formula, system, method, remark, orders of magnitude by which uptake on Cu(111) is faster than on SiO2 at 150 °C
clean (111) surface of copper in comparison with amorphous SiO2 bearing 4.1 OH per square nanometer, "initial uptake of isopropoxodimethylaluminium with no inhibitor, P_prec = 10 Pa", transition-state theory on rev-vdW-DF2//r2SCAN+rVV10 (no better than guessing on published processes), "this method missed its lab check on sticking probabilities; first steps on ideal surfaces, not a film's selectivity; one patch of a glass that a learned potential made; the reference surface relaxed to a lower form; the slab has a lower form; this approach missed its lab check on selectivity; uptake on Cu(111) may be too high; uptake on SiO2 may be too high", -0.4